Calculated properties

Crystal & Symmetry & System & Functional & Remark & Average electron effective mass [m₀] \\
\hline
CsRbBr2F2 & Cmcm & - & r2SCAN & - & 1.42 \\
Al₂In₃N₂P₃ & Imm2 & - & r²SCAN+rVV10 & - & 0.15 \\
TiS₃ & Cmcm & 2D sheet, number of layers: 2 & HSE06+D3 & - & 0.54 \\
InSc₂Y₃N₆ & Pmm2 & - & HSEsol & doubtful & 0.28 \\
C₃NH₅Br & P1̄ & 2D sheet, 1-layer & HSE06+D3 & doubtful & 2.01 \\
Cu₂GeO₃ & Cc & - & vdW-DF2 & doubtful: the gap is so narrow that the bands may be inverted & 0.61 \\
Al₄Si₂SeS & I4̄ & - & MS-PBEl & - & 0.41 \\
ZnSrO₂ & Pna2₁ & - & HISS & - & 0.38 \\
SnCsF₂Br & Cm & - & HSE06 & doubtful & 0.87 \\
Bi₂Ru₆Ti₄SbAs & Cm & - & r2SCAN & doubtful & 0.73 \\
ZnPSeS₂ & C2/m & - & GLLB-SC & - & 0.27 \\
CsRbSe6 & P1 & - & r2SCAN & - & 1.09 \\